Within optB88-vdW, the (11-20) surface of YZrCu2Ga2 (P-6m2) (8.5 Å film) is found to have a calculated band gap of 0.00 eV.
Within PBEsol, the (111) surface of francium tungsten bromide (Fr₂WBr₆) (#225) (18.5 Å film) is found to have a calculated band gap of 0.00 eV.
Within HSE06, a (110) surface slab of Co₄Cu intermetallic (about 12 Å thick ({210} on the underlying cubic axes), with Pt for the outermost Co) is found to have a calculated band gap of 0.00 eV.
Within HSE06, Hf4Zr2MnZn5 (Cm) is found to have a calculated band gap of 0.00 eV.
Within vdW-DF, YAsSe (#62) is found to have a calculated band gap of 0.00 eV.
Within HISS, the (101̄0) surface of Hf₃IrAu₂Al₃ intermetallic (#189) (17.3 Å film) is found to have a calculated band gap of 0.00 eV.
Mn2Ga2Sn (P-3m1) was studied in PBEsol+DMFT, where its calculated band gap equals 0.00 eV.
The (010) surface of CaMg₅Cu₂ intermetallic (#71) (12.3 Å film) was studied in HSE12s, where its calculated band gap equals 0.00 eV.
barium cobalt germanide (BaCoGe) (#129) was studied in PBEsol, where its calculated band gap equals 0.00 eV.
Within PBEsol, the (010) surface of Ti₃Mo₅ intermetallic (#12) (9.0 Å film) is found to have a calculated band gap of 0.00 eV.
The (010) surface of Sr₂CaIr intermetallic (#62) (14.5 Å film) was studied in optB88-vdW, where its calculated band gap equals 0.00 eV.
Ca4BiAsO (Cmcm) was studied in DD-r2SCANH, where its calculated band gap equals 1.89 eV.
Within GW (G₀W₀@HSE06), Ga₅AlP₄Sb₂ (#8) is found to have a calculated band gap of 0.96 eV.
The (010) surface of NiCu₄Al₂ intermetallic (#8) (5.4 Å film) was studied in HSEsol, where its calculated band gap equals 0.00 eV.
Within HSE06, the (110) surface of ScTiAg4 (P4/mmm) (9.7 Å film) is found to have a calculated band gap of 0.00 eV.
A (100) surface slab of LaIrGeN (about 10 Å thick (on the ordered crystal's own axes), with Ru for the outermost Ir) was studied in HSE06, where its calculated band gap equals 0.00 eV.
Within HISS, the (112̄0) surface of barium magnesium zinc germanide (BaMg₂Zn₂Ge₂) (#166) (8.9 Å film) is found to have a calculated band gap of 0.00 eV.
Within HISS+SOC, the (100) surface of cesium lithium antimonide (CsLi₂Sb) (#59) (4.8 Å film) is found to have a calculated band gap of 1.48 eV.
Within MS-PBEl, the (010) surface of RhSbO₄ (#14) (6.9 Å film) is found to have a calculated band gap of 0.71 eV.
Within PBEsol, scandium silver sulfide (Sc₅AgS₈) (#216) is found to have a calculated band gap of 1.29 eV.
BeZn₂STe₂ (#186) was studied in SOGGA, where its calculated band gap equals 0.49 eV.
Within HSE06, the (100) surface of GaAlBAs₃ (#44) (5.6 Å film) is found to have a calculated band gap of 0.00 eV.
Within sX-LDA, a 2D form of ditin trioxide (#148) (1 layer) is found to have a calculated band gap of 3.60 eV.
Within r2SCAN, the (100) surface of hafnium molybdenum silicide (Hf₂Mo₃Si₄) (#14) (12.5 Å film) is found to have a calculated band gap of 0.00 eV.
Sr₈S₂Te₅Se (#71) was studied in HSEsol, where its calculated band gap equals 2.47 eV.
Within PBEsol, the (010) surface of lithium barium zirconium sulfide (Li₂Ba₂ZrS₅) (#12) (8.0 Å film) is found to have a calculated band gap of 1.94 eV.
Within HSE06, the (110) surface of MgPdAu₆ intermetallic (#69) (7.0 Å film) is found to have a calculated band gap of 0.00 eV.
A sheet of InSbSe3 (P3m1) (3 layers) was studied in N12-SX, where its calculated band gap equals 0.46 eV. In the lab, bulk InSbSe3 (α, orthorhombic) shows a band gap of 1.1 eV.
The (0001) surface of PtPd₃Bi₈ intermetallic (#148) (7.8 Å film) was studied in HISS, where its calculated band gap equals 0.00 eV.
Within PBEsol, the (010) surface of HgSn3SbAs (P21/m) (4.1 Å film) is found to have a calculated band gap of 0.00 eV.
The (001) surface of TiTa₅W₆ intermetallic (#71) (20.3 Å film) was studied in vdW-DF3-opt2, where its calculated band gap equals 0.00 eV.
Within optB88-vdW, ScPd4ZnInGa (Immm) is found to have a calculated band gap of 0.00 eV.